scalar-relativistic LDA gives an isolated neutral Ca–Rb atom pair (energies in the center-of-mass system, classical scattering by the repulsive branch of the lowest state identified) (remark: not checked against measurements) a momentum transfer cross-section σ_mt at a collision energy of 100 eV of 4.42 Å², a momentum transfer cross-section σ_mt at a collision energy of 300 eV of 2.54 Å², a momentum transfer cross-section σ_mt at a collision energy of 1000 eV of 1.23 Å² and a momentum transfer cross-section σ_mt at a collision energy of 3000 eV of 0.594 Å².

scalar-relativistic ωB97M-V gives an isolated neutral Mn–Ir atom pair (energies in the center-of-mass system, classical scattering by the repulsive branch of the lowest state identified) (remark: not checked against measurements) a momentum transfer cross-section σ_mt at a collision energy of 100 eV of 4.01 Å², a momentum transfer cross-section σ_mt at a collision energy of 300 eV of 2.66 Å², a momentum transfer cross-section σ_mt at a collision energy of 1000 eV of 1.56 Å² and a momentum transfer cross-section σ_mt at a collision energy of 3000 eV of 0.865 Å².